| crystal | symmetry | case | theory | remark | result |
|---|---|---|---|---|---|
| SiF4 | C2/c | +2% biaxial strain in the (001) plane | r²SCAN+D3(BJ) | - | strain energy per atom 0.683 meV atom⁻¹; average of the two in-plane principal stresses (tension taken as positive) 0.385 GPa |
| trigonal ScGe₂SbTe₅ | P3m1 | (0001) plane strained biaxially by -1% | r²SCAN+rVV10 | - | strain energy per atom 1.752 meV atom⁻¹; average of the two in-plane principal stresses (tension taken as positive) -0.940 GPa |
| tetragonal Fe₄AlSi₃ | P4/mmm | (100) plane strained biaxially by -2.4% | MACE-MPA-0 (machine-learned potential) | - | strain energy per atom 23.04 meV atom⁻¹; average of the two in-plane principal stresses (tension taken as positive) -15.96 GPa |
| Mo5Ge3 | I4/mcm | +1.5% uniaxial strain along [001] | PET-OMAD-S (machine-learned potential) | - | strain energy per atom 3.013 meV atom⁻¹; axial stress under uniaxial loading (tensile positive) 4.287 GPa |
| orthorhombic W₂Mo₂CrC₅ | Amm2 | (001) plane strained biaxially by -4.5% | r2SCAN meta-GGA | doubtful | strain energy per atom 118.2 meV atom⁻¹ |
| monoclinic NbP₂ | C2/m | (001) biaxial strain, ε_∥ = +3%, ε_⊥ = 0 | HSE03 | - | strain energy per atom 34.94 meV atom⁻¹; average of the two in-plane principal stresses (tension taken as positive) 10.52 GPa |
| rhombohedral KGdTe₂ | R3̄m | uniaxially strained by +1% along [11̄00] | SevenNet-0 (machine-learned potential) | - | strain energy per atom 0.360 meV atom⁻¹; axial stress under uniaxial loading (tensile positive) 0.319 GPa |
| B8 MgTe | - | uniaxially strained by +0.5% along [11̄00] | MACE-MPA-0+D3(BJ) (machine-learned potential) | - | strain energy per atom 0.130 meV atom⁻¹; axial stress under uniaxial loading (tensile positive) 0.329 GPa |